First-principles data

1. solid C9H27Ge3P (SMILES [CH3][Ge]([CH3])([CH3])[P]([Ge]([CH3])([CH3])[CH3])[Ge]([CH3])([CH3])[CH3]), molecular crystal, SG P21/c, 4 f.u./primitive cell, hypothetical packing modeled on the Si analog: rev-vdW-DF2 (remark: this method missed its lab check on differences between like compounds) ΔZPE of sublimation -1.9 kJ mol⁻¹
2. the aqueous cleavage of the Y-O bond of Y(OH)2(H2O)-OY(OH)2(H2O) (a cluster model of Y2O3) by HF with H3O⁺, 3 further explicit waters, etchant at 1 mol/L, its parts already together, a path on which the metal first binds the new group: ωB97M-V/SMD//B3LYP-D4 (remark: this method missed its lab check; includes the metal's uptake of water; the metal may hold too few waters; forms with a further bridge, which can be much lower, were left out) activation free energy from the separated reactants to the first transition state (Y–F bond formation) at 25 °C -183.8 kJ mol⁻¹, relative free energy of the pre-cleavage intermediate carrying a new non-aqua ligand on the metal (25 °C, sum of isolated reactants set to zero) -223.7 kJ mol⁻¹, free energy of the second transition state (Y–O bond breaking) relative to the isolated reactants at 25 °C -181.2 kJ mol⁻¹, relative free energy of the product complex (PC) at 25 °C, with the sum of the isolated reactants set to zero -199.5 kJ mol⁻¹